Simulation summary

## Na2 O7 Si2 Zn2 (Ama2), at 300 K
r2SCAN results
median free path of the heat carriers: 25 nm
median group velocity of heat-carrying phonons: 3.0 km/s
median phonon lifetime (heat-carrying modes): 7.8 ps

## Ca2V2O7 (P-1), at 600 K
r2SCAN results
median free path of the heat carriers: 3.0 nm
median group velocity of heat-carrying phonons: 2.9 km/s
median phonon lifetime (heat-carrying modes): 1.0 ps